{"formula": "C₄H₇I₂NS₂", "sg": "Cc, no. 9", "xc": "HSE06 hybrid DFT", "effective mass of electrons [m₀]": 4.50}
{"formula": "Na₂LiSbTe₄", "sg": "I4̄, no. 82", "xc": "WC", "remark": "doubtful: the gap is so narrow that the bands may be inverted", "effective mass of electrons [m₀]": 1.28}
{"formula": "La₄SnPbO₁₀", "sg": "P2/m, no. 10", "xc": "r2SCAN+rVV10", "effective mass of electrons [m₀]": 0.46}
{"formula": "CsCl-type CsBr", "sg": "Pm-3m", "xc": "DFT-LDA", "effective mass of electrons [m₀]": 0.50}
{"formula": "YAl₃B₄O₁₂", "sg": "R32, no. 155", "case": "under 16 GPa pressure", "xc": "r2SCAN meta-GGA", "effective mass of electrons [m₀]": 2.12}
{"formula": "MgHgGe2P4", "sg": "I-4", "xc": "TM", "remark": "doubtful", "effective mass of electrons [m₀]": 0.15}
{"formula": "WS₂", "sg": "P6̄m2, no. 187", "case": "ε_biax = +1.5% in the (0001) plane", "xc": "rev-vdW-DF2", "remark": "doubtful", "effective mass of electrons [m₀]": 0.45}
{"formula": "SiSe2", "sg": "I-42d", "case": "at 6 GPa", "xc": "HSE06 hybrid DFT", "effective mass of electrons [m₀]": 0.36}
{"formula": "Al₄BP₅", "sg": "I4̄m2, no. 119", "xc": "HSE06 hybrid DFT", "effective mass of electrons [m₀]": 0.38}
{"formula": "CsCrS₂O₈", "sg": "P3̄, no. 147", "xc": "OFR2", "remark": "doubtful", "effective mass of electrons [m₀]": 7.16}
{"formula": "Ba3SnO5", "sg": "P-43m", "xc": "MS2", "effective mass of electrons [m₀]": 0.44}
{"formula": "BeO", "sg": "Fm3̄m, no. 225", "xc": "rMGGAC", "effective mass of electrons [m₀]": 0.44}
{"formula": "HgAlSbSe", "sg": "R3m, no. 160", "xc": "HLE17", "effective mass of electrons [m₀]": 0.07}
{"formula": "YGa₃Al₂N₆", "sg": "C222, no. 21", "xc": "mBJ", "effective mass of electrons [m₀]": 0.31}
{"formula": "W₃S₂Se₂Te₂", "sg": "P3m1, no. 156", "xc": "rev-vdW-DF2", "effective mass of electrons [m₀]": 0.60}
{"formula": "Li₂Ta₂SeTe₃", "sg": "P3m1, no. 156", "xc": "WC", "effective mass of electrons [m₀]": 0.41}
{"formula": "LiS", "sg": "P6₃/mmc, no. 194", "case": "(0001) plane strained biaxially by +4.5%, remaining dimensions unchanged", "xc": "TPSS", "effective mass of electrons [m₀]": 0.62}
{"formula": "Sb2Ga2SSe5", "sg": "Cm", "xc": "r2SCAN+D3(BJ)", "remark": "doubtful", "effective mass of electrons [m₀]": 0.39}
{"formula": "LiAlS2", "sg": "I-42d", "xc": "r2SCAN meta-GGA", "effective mass of electrons [m₀]": 0.43}
{"formula": "Bi₂ScS₄I", "sg": "C2/m, no. 12", "xc": "r2SCAN meta-GGA", "effective mass of electrons [m₀]": 0.45}
{"formula": "Ca₆SO₂Br₆", "sg": "P3̄1m, no. 162", "xc": "r2SCAN+D3(BJ)-ATM", "effective mass of electrons [m₀]": 0.82}
{"formula": "PbSnS₂", "sg": "Amm2, no. 38", "case": "fixed PbSnSe₂ cell", "xc": "rVV10", "remark": "doubtful", "effective mass of electrons [m₀]": 0.19}
{"formula": "Ca3Sc3Sn2TaO14", "sg": "P321", "case": "at 3 GPa", "xc": "DFT (PBEsol)", "effective mass of electrons [m₀]": 0.55}
{"formula": "C₄H₁₂Si", "sg": "Pnma, no. 62", "case": "under 6 GPa pressure", "xc": "non-SCC DFTB+LJ (tight binding)", "effective mass of electrons [m₀]": 5.32}